Crystal & Space group & System & Method & Remark & Result \\
\hline
spinel Y₂CdS₄ & - & +1% (001) biaxial strain & DFT-PBEsol & doubtful & average ε∞ 6.441; directionally averaged long-wavelength refractive index 2.538 \\
cubic Ag1 Al1 Co1 Pt1 & F4̄3m & in the unit cell of RuPtAgAl & AM05 & - & mean density of states in a window of roughly ±0.2 eV centred on EF 0.992 states/eV per atom; avg. Fermi velocity vF 2.985 10⁵ m/s; spin polarization ratio near the Fermi energy -51.21 %; largest atomic spin magnetic moment 0.969 Bohr magnetons \\